DFT results

formula; space group; case; method; mean density of states in a window of roughly ±0.4 eV centred on E_F [states/eV per atom]
Sr-Ca-Ag compound Sr3CaAg4; P4/mmm; -; r²SCAN+SOC; 0.678
calcium hafnium sulfide CaHf4S8; R-3m; neutral Hf vacancy defect (Vac_Hf) (site 2 of 2), 26-atom supercell; r2SCAN meta-GGA; 0.349